First-principles data

TaN (P-62m), dissolved Mg, rich limits set by the pure elements or spontaneous vacancies, ignoring other compounds / RPBE on r2SCAN geometries (remark: the same calculation in r2SCAN missed its lab check; may not be converged with the cell's size; this route is in doubt) / equilibrium activation energy Q for diffusion via Ta vacancies in the Ta-rich limit, measured from its lowest-energy site 6.31 eV / equilibrium activation energy for diffusion by the Ta vacancy mechanism, relative to its most stable site (N-rich limit) 4.34 eV